First-principles data

According to PET-OMat-S (machine-learned potential), Ca$_{3}$Pt$_{2}$In$_{3}$ intermetallic (space group P$\bar{6}$2m) has a minimum optical phonon frequency ω$_{min}$ at the Γ point (imaginary modes negative) of 40.82 cm^-1.
According to r2SCAN+rVV10+SOC, Pt2PdSi4 (space group R-3m) has a near-Fermi-level density of states (DOS, window half-width ≈ 0.4 eV) of 0.291 states/eV per atom.
At the r2SCAN+D3(BJ) level, a P-on-S substitution (P$_{\mathrm{S}}$) (site 5 of 5) in Zr$_{2}$Hf$_{2}$S$_{5}$Se$_{3}$ (space group P3m1) (on 1 of 15 sublattice sites) shows a substitution energy of 3.04 eV.
According to TASK, the (100) surface of GaAl4P4As (space group Imm2) (7.8 Å film) has an electron affinity χ of 3.80 eV.
According to r²SCAN, MgY$_{2}$HfO$_{6}$ (magnesium yttrium hafnium oxide) (space group P2$_{1}$/c) has a CBM effective mass of 1.14 m₀.
At the HISS level, the (110) surface of Ta$_{3}$Mo$_{2}$Fe intermetallic (space group P4/mmm) (8.9 Å thick layer) shows a work function of 4.82 eV.
According to SevenNet-0 (machine-learned potential), Sr$_{3}$RuO$_{5}$ (strontium ruthenium oxide) (space group Immm) has an elastic Debye temperature θ$_{D}$ of 351.8 K.
At the MS0 level, a neutral Sc vacancy (V$_{\mathrm{Sc}}$) (13-fold site) in Mg$_{3}$Sc$_{4}$Rh intermetallic (space group P4/mmm) (32-atom supercell, elemental reference states) (remark: doubtful: it includes the strain energy of another functional's geometry) shows a defect formation enthalpy ΔH$_{f}$ of 2.00 eV.
At the HISS level, the (001) surface of Ta$_{6}$RhPt$_{5}$ intermetallic (space group Immm) (11.8 Å thick layer) shows a calculated band gap of 0.00 eV.
According to GGA-PBEsol, Sr2MgPt2Sn3 (space group Cm) has a formation energy per atom of -0.78 eV per atom.
At the LDA level, a neutral Mg interstitial (Mg$_{\mathrm{i}}$) in Cd$_{2}$Mg$_{2}$S$_{3}$Se (space group Cm) (32-atom supercell, elemental reference states) (remark: doubtful: it includes the strain energy of another functional's geometry) shows a defect formation enthalpy ΔH$_{f}$ of 0.95 eV.
At the r2SCANh level, Ga$_{3}$InAl$_{2}$PAs$_{5}$ (space group R3) shows a median of the optical transition energies of 4.895 eV.